Sr$_3$ZnIn$_8$I$_{32}$ (P1) | optB86b-vdW | cell volume per atom 44.1 Å³ per atom
BeAl$_2$Ge$_2$O$_8$ (I4$_1$/acd) | r2SCAN | cell volume per atom 9.3 Å³ per atom